DFT results

Compound, Space group, Theory, Mean distance between the Al site and its first-shell neighbors [Å]
Al2O3, C2/m, DFT (r2SCAN), 2.033
Y2CoAl3, Cm, DFT (r2SCAN), 2.483
Al5N2AsSb2, Cm, DFT (r2SCAN), 1.989
Cu2Al2SO3, Cm, DFT (r2SCAN), 1.928
LuScAl4S8, C2/m, DFT (PBEsol), 2.403